First-principles data

Al4CaGa3 in P4/mmm was studied in DFT-r2SCAN, where its unscreened plasma energy of free electrons equals 4.90 eV, its least unscreened plasma energy over polarisations equals 2.43 eV, its lowest plasmon equals 13.90 eV, its plasmonic quality −ε1/ε2 at 633 nm equals 0.10, its sunlight absorbed by an opaque piece equals 36 % and its daylight through a 10 nm film equals 14 %. AuBaSe2TeY in Cmcm was studied in r²SCAN+rVV10 shifted to the HSE06 gap, where its theoretical onset above band gap equals 0.24 eV, its onset of direct absorption at 10 per μm equals 2.95 eV, its direct absorption at 589 nm equals 1.2 per μm and its efficiency of an ideal solar cell 0.5 μm thick by direct absorption equals 21.2 %. Mg8ZnGa2 in C2/m was studied in DFT-r2SCAN, where its volume equals 20.2 Å³/atom. Y3BeCrS7 in P63 was studied in DFT-r2SCAN, where its gap slope with pressure equals -50.1 meV/GPa, its theoretical gap slope with log volume equals 2.92 eV, its theoretical least direct gap slope with log volume equals 3.00 eV, its log moment slope with log volume equals 0.19 and its hydrostatic bulk modulus equals 58.2 GPa. Within DFT-r2SCAN, AgIrZn2 in P4/mmm is found to have a states at the Fermi level of 0.25 per eV per atom. Within r²SCAN+rVV10, Ba3Bi2O in Cmcm is found to have an electrons per atom (filled shells, O 2p) of 5.2 and a band centre from the Fermi level (filled shells, O 2p) of -2.97 eV. Ca6Pd5Ag in Cmmm was studied in DFT-r2SCAN, where its states at the Fermi level equals 0.29 per eV per atom. Cu3S3SeV in R3m was studied in r²SCAN + SOC, where its valence spin splitting equals 0.00 meV and its conduction spin splitting equals 0.00 meV. NaCePdSe3 in P21/m was studied in r²SCAN+rVV10, where its mean Bader charge (Na) equals 0.87 e, its mean Bader charge (Ce) equals 1.81 e, its mean Bader charge (Pd) equals -0.01 e and its mean Bader charge (Se) equals -0.89 e. C2NaNiO6 in R-3 was studied in r²SCAN+U, where its spin polarisation of current equals 100 %. CdCsS3Y in Cmcm was studied in r²SCAN+rVV10, where its volume equals 28.2 Å³/atom. Within DFT-r2SCAN, GaRuY3 in Fmmm is found to have a mean Bader basin volume (Y) of 18.2 Å³, a mean Bader basin volume (Ru) of 31.8 Å³ and a mean Bader basin volume (Ga) of 32.7 Å³. Bi2Ru2Y7 in Imm2 was studied in DFT-r2SCAN, where its log moment slope with log volume equals 0.13 and its hydrostatic bulk modulus equals 66.4 GPa. AsFO in Pna21 was studied in r²SCAN+rVV10, where its electrons per atom (filled shells, F 2p) equals 5.5 and its band centre from the valence band top (filled shells, F 2p) equals -4.09 eV. Within DFT-r2SCAN, Ag3Ca4CsF12 in Im-3 is found to have a volume of 16.0 Å³/atom. Within r²SCAN+rVV10, AgMnTe3 in C2/c is found to have an electrons per atom (filled shells, Te 5p) of 4.4 and a band centre from the Fermi level (filled shells, Te 5p) of -3.14 eV.